bare Si(001)-2×1 surface, reaction SiH2I2(g) → SiH2I* + I* (dissociative adsorption; the two halves go to neighbouring atoms of two dimers in one row) at whichever two nearby dimer atoms give the lowest path (bare Si and bare Si), 2.36 nm² cell / RPBE//r2SCAN+rVV10 (remark: not checked against measurements) / adsorption energy before reaction (negative if bound) 0.04 eV / reaction energy relative to the separated reactants, product at the best site found -1.88 eV